{"formula": "aqueous equilibrium [Au(H2O)2]⁺ + C10H12N2O8⁴⁻ ⇌ [Au(C10H13N2O8)(OH)]³⁻ + H2O", "case": "ligand, in any protonation state: ethylenediaminetetraacetate", "xc": "PBE0-D3(BJ)/SMD//B3LYP-D4 with 12 explicit outer waters", "remark": "the same calculation in ωB97M-V/SMD missed its lab check; the method's mean absolute error on like measurements is 3.3 log units", "log10 of the binding constant at 25 °C": 13.4}
{"formula": "hydroxylated α-Al2O3(0001) slab carrying 15.3 bridging OH groups per square nanometer of surface", "case": "C atom (bonded to H, 2 C and La; one of 15 alike) of intact adsorbed LaCp3, coverage 0.73 × 10¹⁴ cm⁻²", "xc": "PBEsol ΔSCF on r2SCAN+rVV10 geometries", "remark": "not checked against measurements; less sure, as electrons probably drifted into a level that the hole pulls down", "core-level C 1s binding-energy shift (relative to C bonded to H, 2 C and La in gaseous LaCp3) [eV]": -1.43}
{"formula": "Si–N bond-breaking reaction of Si(OH)2F-NHSiH3 (a cluster representing silicon nitride) with HF and H3PO4 in water", "case": "associative mechanism, 3 additional explicit waters, preformed etchant complex at 1 mol/L", "xc": "ωB97M-V/SMD//B3LYP-D4", "remark": "this method missed its lab check; ωB97M-V's Si-N barriers are far below those from measured etch rates", "Gibbs energy barrier at 25 °C (largest rise from the reactants or any minimum reached first) [kJ/mol]": 50.7, "log10 of the Eyring rate per bond in s⁻¹ (25 °C, 1 mol/L of preassociated etchant)": 3.9}
{"formula": "O vacancy in the near-interface region of amorphous Al2O3 on a single WSe2 layer", "case": "1.7 Å into the amorphous Al2O3 from interface 1, total charge 0, reaction: the O vacancy + H2 → 2 H on its cations", "xc": "r2SCAN+rVV10 + harmonic transition-state theory", "remark": "one path at one site in one model; may include a change elsewhere in the stack; only H's modes are counted; no tunnelling; not checked against measurements", "kinetic isotope effect on the forward rate, hydrogen over deuterium (at 125 °C)": 2.7, "kinetic isotope effect on the forward rate, hydrogen over deuterium (at 400 °C)": 2.2, "kinetic isotope effect on the reverse rate, hydrogen over deuterium (at 125 °C)": 2.4, "kinetic isotope effect on the reverse rate, hydrogen over deuterium (at 400 °C)": 1.7}